DFT results

Within r²SCAN+rVV10, WCl₅ on the Ge(100)-(2×1):Cl surface, one Cl on every dimer atom (coverage 0.78 per nm², intact) is found to have a closest bonding distance of adsorbate W to surface Cl of 2.63 Å and a largest W-Cl bond length change, adsorbed minus free molecule of 0.057 Å.